formula, symmetry, experiment, method, static permittivity
rhombohedral InPaO4, "R-3m, no. 166", -, DFT-r2SCAN, 25.3
tetragonal TlAcSe2, "I41/amd, no. 141", -, DFT-r2SCAN, 20.6
trigonal BaRe2O8, "P-3m1, no. 164", -, DFT-r2SCAN, 5.8
cubic SrAlTcO6, "F-43m, no. 216", -, DFT-PBEsol, 26.3
tetragonal LaBiO2Te, "I41/amd, no. 141", -, r2SCAN+rVV10, 36.4
monoclinic ZrTi2S6, "C2/m, no. 12", -, r2SCAN+rVV10, 71.3
trigonal YAgTe2, "P3m1, no. 156", -, r2SCAN+rVV10, 15.0
tetragonal Cu2BeI4, "I-42m, no. 121", -, r2SCAN+rVV10, 6.2
orthorhombic Sc(CN2)F, "Pmmm, no. 47", -, DFT-HSE06, 11.0
double perovskite Cs2AgAuCl6, "I4/mmm, no. 139", -, r2SCAN+rVV10, 11.7
orthorhombic ZrTiO4, "Pnc2, no. 30", "ZrTiO4 (ordered (low-temperature form)): static permittivity 39.7 (ceramic, at 8.5 GHz, 96% dense, slow cooled, cation-ordered)", DFT-r2SCAN, 37.8
monoclinic LaPO4, "P21/c, no. 14", "static permittivity 11.1 (ceramic, microwave frequency)", DFT-r2SCAN, 12.1